DFT results

orthorhombic CaAsN (Pnma); DFT-r2SCAN; formation enthalpy: -0.70 eV per atom